Simulation summary

Formula & System & Method & Remark & Average inclination of the tails to the substrate normal [°] \\
\hline
pristine (110) facet of Mo & ordered monolayer of the carboxylic acid C8H8O2 (R-COOH → RCOO* + ½ H2, R = benzyl), coverage 4.77 molecules nm⁻², 2 per surface cell & rev-vdW-DF2 & this kind of calculation missed its lab check; such tilts were far too large; a carboxylate has bent over, and binds through its carbon too & 22 \\
bare Rh(111) & ordered monolayer of the carboxylic acid C12H24O3 (R-COOH → RCOO* + ½ H2, R = 11-hydroxyundecyl), 4.6 molecules per nm², 2 per cell & rev-vdW-DF2 & this kind of calculation missed its lab check; such tilts were far too large & 37 \\
unfunctionalized GaN(10$\bar{1}$0) & ordered monolayer of the thiol C11H24OS (R-SH → RS* + H*, R = 11-hydroxyundecyl, H* on a surface anion), coverage 2.43 molecules nm⁻², 2 per surface cell & rev-vdW-DF2 & this kind of calculation missed its lab check; such tilts were far too large & 63 \\
4H-SiC(0001), with one OH on each top Si atom & ordered monolayer of the aminosilane C10H12F5NSi (O-H* + R-SiMe2(NMe2) → O-SiMe2R* + HNMe2, R = pentafluorophenyl), coverage 3.05 molecules nm⁻², 2 per surface cell & rev-vdW-DF2 & this kind of calculation missed its lab check; on the hexagonally stacked one of this polytype's two terraces; such tilts were far too large & 26.5 \\
clean β-Ga$_{2}$O$_{3}$(010) slab & ordered monolayer of the alcohol C4H10O (R-OH → RO* + H*, R = butyl, H* on a surface anion), coverage 4.37 molecules nm⁻², 3 per surface cell & rev-vdW-DF2 & this kind of calculation missed its lab check; such tilts were far too large; includes a rearrangement of the surface & 49.7 \\
bare wurtzite ZnO(10-10) & ordered monolayer of C6H6O (R-OH → RO* + H*, R = phenyl, H* on a surface anion), 2.39 molecules per nm², 2 per cell & rev-vdW-DF2 & this kind of calculation missed its lab check; such tilts were far too large & 68.5 \\
pristine (110) facet of Ta & ordered monolayer of the thiol C11H22S (R-SH → RS* + ½ H2, R = undec-10-enyl), coverage 3.72 molecules nm⁻², 2 per surface cell & rev-vdW-DF2 & this kind of calculation missed its lab check; such tilts were far too large & 48 \\
bare Ir(111) & ordered monolayer of the thiol C12H23F3S (R-SH → RS* + ½ H2, R = 12,12,12-trifluorododecyl), 4.49 molecules per nm², 2 per cell & rev-vdW-DF2 & this kind of calculation missed its lab check; such tilts were far too large & 38 \\